compound; space group; system; functional; result
V-W compound VW₇; No. 123; -; vdW-DF-cx; DOS near EF (about ±0.2 eV) 0.390 states/eV per atom
Pd-Pt-Au-Ag compound Pd₂Pt₇AuAg; No. 8; +1% biaxial strain in (010), no Poisson relaxation; EAM (force field); "strain energy per atom 4.846 meV/atom; mean in-plane stress σ∥ (positive = tensile) 4.956 GPa"